First-principles data

compound & space group & functional & volume [Å³ per atom] \\
\hline
La4Ge2SeS & P2/m & r2SCAN+rVV10 & 29 \\
rock-salt LuBi & Fm-3m & r2SCAN+rVV10 & 29 \\